Calculated properties

CoNi (Fd-3m), (001) surface, 5.2 Å film; rev-vdW-DF2; work function 5.10 eV
CoPd (Pmmm), (110) surface, 8.5 Å film; optB88-vdW; work function 5.10 eV
NbMn (Cmmm), (010) surface, 6.8 Å film; DFT-PBE; work function 4.33 eV
VReSi4, (100) film, ~8 Å slab cut parallel to {001} of the tetragonal parent structure, with Ga occupying the outermost Si sites; vdW-DF-cx; work function 3.51 eV
NaMo3Se3 (0001) surface (P63/m), thickness t = 11.2 Å; DFT-PBEsol; work function 4.58 eV
TaWS4, sheet; DFT-PBEsol; work function 5.92 eV
CeRuPO (P4/nmm), (100) surface, 7.9 Å film; DFT-PBEsol; work function 3.82 eV
ThGe2 (Cmmm), (100) surface, 6.0 Å film; DFT-PBEsol; work function 3.95 eV
hcp aluminium (10-10) surface (P63/mmc), thickness t = 4.9 Å; MS2; work function 4.05 eV [experiment: Al (Fm-3m): work function 4.3 eV (approximate value)]
VMoN2 (11-20) surface (P-6m2), thickness t = 4.2 Å; DFT-PBE; work function 3.99 eV
ordered Ta0.5Nb0.5C (100) surface (C2/m), thickness t = 17.8 Å; DFT-PBEsol; work function 3.74 eV
IrCoSi2 (P21), (001) surface, 4.6 Å film; DFT-PBEsol (remark: doubtful: the k-mesh, or the interpolation on it, may be too coarse); work function 4.79 eV